DFT results

## C on Ga's site with added H near the interface of Al2O3 on GaN(0001), 1.3 Å into the GaN from interface 1, the Ga face, (0001), of GaN against Al2O3
r2SCAN meta-GGA results
remark: one site in one model; the passivant doesn't stay bonded at the defect; its depth differs with its charge; not checked against measurements
hydrogen binding energy relative to the interstitial 5.1 Å inside GaN, with the Fermi level at the valence band maximum of GaN (positive if bound): 1.78 eV
binding energy (positive if bound) relative to interstitial H 5.1 Å into the GaN, Fermi level at mid-gap of GaN: 1.78 eV